First-principles data

Calculations on CoPtPdNi5 (space group P4/mmm) (+1% uniaxial strain along [110], other dimensions held) with EAM (force field) yield an energy relative to the unstrained cell of 0.986 meV/atom and a uniaxial stress, positive in tension of 2.611 GPa.
With PET-OMat-S (machine-learned potential), we obtain for NpIr<sub>2</sub>Si<sub>2</sub> (space group P4/nmm, no. 129) ([001] axis strained by +2.25%, remaining dimensions unchanged) (remark: not the ground state) an energy relative to the unstrained cell of 7.014 meV/atom and a uniaxial stress, positive in tension of 5.734 GPa.
With r2SCAN, we obtain for CsZnP (space group P-6m2, no. 187) (uniaxial [1-100] strain of -0.8%) an energy relative to the unstrained cell of 0.521 meV/atom and a uniaxial stress, positive in tension of -0.739 GPa.
With PET-OMat-S (machine-learned potential), we obtain for CuCo<sub>2</sub>Sn<sub>2</sub> (space group Pmma, no. 51) (+1.6% (100) biaxial strain, out-of-plane dimension fixed) an energy relative to the unstrained cell of 7.215 meV/atom and a mean in-plane stress, positive in tension of 4.446 GPa.
Calculations on Ga<sub>2</sub>Te<sub>5</sub> (space group Cmc2<sub>1</sub>, no. 36) (uniaxial [100] strain of -0.8%) with PET-MAD-S 1.6+D3(BJ) (machine-learned potential) yield an energy relative to the unstrained cell of 0.343 meV/atom and a uniaxial stress, positive in tension of -0.442 GPa.
Calculations on L12 Fe3Ga (space group Pm-3m) (-2.25% uniaxial strain along [111]) with PET-OMat-S (machine-learned potential) yield an energy relative to the unstrained cell of 5.279 meV/atom and a uniaxial stress, positive in tension of -6.301 GPa.
Calculations on Sr<sub>5</sub>N<sub>2</sub>Se<sub>2</sub> (space group C2/m, no. 12) (biaxially strained by -3% in the (001) plane) with MACE-MPA-0 (machine-learned potential) yield an energy relative to the unstrained cell of 13.26 meV/atom and a mean in-plane stress, positive in tension of -2.606 GPa.
Calculations on TiCu2 (space group Cmcm) (+1.5% uniaxial strain along [001], other dimensions held) with EAM (force field) (remark: doubtful: it relaxed to a cell whose proportions differ from the given one's by over 8%) yield an energy relative to the unstrained cell of 1.905 meV/atom and a uniaxial stress, positive in tension of 2.821 GPa.
With r2SCAN, we obtain for Ga (space group R-3m, no. 166) (-2.25% (0001) biaxial strain, out-of-plane dimension fixed) (remark: doubtful) an energy relative to the unstrained cell of 10.75 meV/atom.
Calculations on In<sub>3</sub>Ga<sub>2</sub>As<sub>5</sub> (space group C2, no. 5) (+2.4% (100) biaxial strain, out-of-plane dimension fixed) with PBEsol yield an energy relative to the unstrained cell of 11.66 meV/atom and a mean in-plane stress, positive in tension of 3.024 GPa.
With PET-OMat-S (machine-learned potential), we obtain for Co<sub>2</sub>AgNi<sub>5</sub> (space group P2, no. 3) (biaxially strained by -0.75% in the (001) plane) an energy relative to the unstrained cell of 1.512 meV/atom and a mean in-plane stress, positive in tension of -2.824 GPa.
With SevenNet-l3i5 (machine-learned potential), we obtain for LaTaN<sub>2</sub>O (space group Fmmm, no. 69) (uniaxial [100] strain of +1.5%) an energy relative to the unstrained cell of 2.645 meV/atom and a uniaxial stress, positive in tension of 4.216 GPa.
With PET-OMat-S (machine-learned potential), we obtain for Ni<sub>2</sub>AuZn (space group I4/mmm, no. 139) (biaxially strained by -0.75% in the (001) plane) an energy relative to the unstrained cell of 0.505 meV/atom and a mean in-plane stress, positive in tension of -0.799 GPa.
Calculations on AgSb<sub>2</sub>F<sub>12</sub> (space group P-1, no. 2) (biaxially strained by +0.8% in the (001) plane) with r2SCAN+D3(BJ) yield an energy relative to the unstrained cell of 0.150 meV/atom and a mean in-plane stress, positive in tension of 0.278 GPa.
With MACE-MPA-0 (machine-learned potential), we obtain for AgZnGaSe<sub>3</sub> (space group Cm, no. 8) (uniaxial [010] strain of +0.5%) an energy relative to the unstrained cell of 0.095 meV/atom and a uniaxial stress, positive in tension of 0.244 GPa.
Calculations on La<sub>2</sub>CuAu<sub>3</sub>Sn<sub>4</sub> (space group P-4m2, no. 115) (biaxially strained by -1.6% in the (110) plane) with MACE-MPA-0 (machine-learned potential) yield an energy relative to the unstrained cell of 3.882 meV/atom and a mean in-plane stress, positive in tension of -1.548 GPa.
With PET-OMAD-S (machine-learned potential), we obtain for V<sub>5</sub>S<sub>4</sub> (space group I4/m, no. 87) (uniaxial [001] strain of -0.5%) an energy relative to the unstrained cell of 0.274 meV/atom and a uniaxial stress, positive in tension of -1.284 GPa.
Calculations on Hg<sub>2</sub>GeTe<sub>4</sub> (space group I-4, no. 82) (biaxially strained by -1% in the (100) plane) with r2SCAN yield an energy relative to the unstrained cell of 0.838 meV/atom and a mean in-plane stress, positive in tension of -0.368 GPa.
With PET-MAD-S 1.6 (machine-learned potential), we obtain for Pb<sub>3</sub>Ge<sub>2</sub>Sn (space group I-4m2, no. 119) (biaxially strained by -1.5% in the (001) plane) an energy relative to the unstrained cell of 2.693 meV/atom and a mean in-plane stress, positive in tension of -0.836 GPa.
Calculations on Ba<sub>2</sub>LaTaO<sub>6</sub> (space group C2/m, no. 12) (uniaxial [100] strain of -0.5%) with PBEsol yield an energy relative to the unstrained cell of 0.229 meV/atom and a uniaxial stress, positive in tension of -0.795 GPa.
Calculations on Pb<sub>6</sub>CdSnSe<sub>8</sub> (space group P2/m, no. 10) (uniaxial [100] strain of -0.5%) with PET-OMAD-S (machine-learned potential) yield an energy relative to the unstrained cell of 0.084 meV/atom and a uniaxial stress, positive in tension of -0.190 GPa.
Calculations on TiCo<sub>5</sub> (space group F-43m, no. 216) (+2.25% (001) biaxial strain, out-of-plane dimension fixed) with EAM (force field) yield an energy relative to the unstrained cell of 13.69 meV/atom and a mean in-plane stress, positive in tension of 7.491 GPa.
Calculations on Pb<sub>2</sub>ZnO<sub>2</sub>Cl<sub>2</sub> (space group C2/m, no. 12) (biaxially strained by +1.5% in the (001) plane) with r2SCAN+rVV10 yield an energy relative to the unstrained cell of 2.838 meV/atom and a mean in-plane stress, positive in tension of 1.603 GPa.
Calculations on Ba<sub>3</sub>Ta<sub>2</sub>CrO<sub>9</sub> (space group P-3m1, no. 164) (uniaxial [0001] strain of -2%) with MACE-MPA-0 (machine-learned potential) yield an energy relative to the unstrained cell of 3.321 meV/atom and a uniaxial stress, positive in tension of -3.930 GPa.
With MACE-MPA-0 (machine-learned potential), we obtain for 4H-Ag (uniaxial [11-20] strain of -1%) an energy relative to the unstrained cell of 0.453 meV/atom and a uniaxial stress, positive in tension of -0.825 GPa.
Calculations on Co2Sn3 (space group P-4c2) (+2% biaxial strain in the (001) plane) with PBEsol (remark: doubtful) yield an energy relative to the unstrained cell of 8.838 meV/atom.
Calculations on BaRu<sub>2</sub>SiP (space group I4mm, no. 107) (uniaxial [001] strain of -1%) with CHGNet 0.3.0 (machine-learned potential) yield an energy relative to the unstrained cell of 0.260 meV/atom and a uniaxial stress, positive in tension of -0.377 GPa.
With GFN1-xTB (tight binding), we obtain for C (space group R-3m, no. 166) (uniaxial [0001] strain of -0.5%) an energy relative to the unstrained cell of 0.017 meV/atom and a uniaxial stress, positive in tension of -0.141 GPa.
Calculations on RuNi<sub>2</sub>Pt<sub>2</sub>Pd (space group P4/mmm, no. 123) (biaxially strained by -2% in the (001) plane) with PET-OMat-S (machine-learned potential) yield an energy relative to the unstrained cell of 9.471 meV/atom and a mean in-plane stress, positive in tension of -5.846 GPa.
With PET-OMAD-S (machine-learned potential), we obtain for Mg5Pd4Pt (space group P4/mmm) (+3.38% shear strain between [100] and [001]) an energy relative to the unstrained cell of 3.835 meV/atom and a shear stress of 2.341 GPa.
With CHGNet 0.3.0 (machine-learned potential), we obtain for CaC<sub>4</sub>O<sub>4</sub> (space group I4<sub>1</sub>/amd, no. 141) (uniaxial [100] strain of -1.6%) an energy relative to the unstrained cell of 0.892 meV/atom and a uniaxial stress, positive in tension of -1.376 GPa.
Calculations on PbTe (space group P6<sub>3</sub>/mmc, no. 194) (uniaxial [0001] strain of -2%) with MACE-MPA-0 (machine-learned potential) yield an energy relative to the unstrained cell of 2.266 meV/atom and a uniaxial stress, positive in tension of -1.008 GPa.